Calculated properties

Formula & System & Theory & Remark & Closest H···Cl hydrogen-bonding contact, surface O-H as donor [angstrom] & Largest-magnitude change in Si-Cl bond length on adsorption (signed) [angstrom] \\
\hline
SiMe2Cl2 adsorbed on amorphous SiO2 with 4.1 OH per nm² & coverage 0.69 per nm², intact & r2SCAN+rVV10 & one small patch, and a learned potential made the glass; the surface is metastable, as it has a lower form & 2.38 & 0.030 \\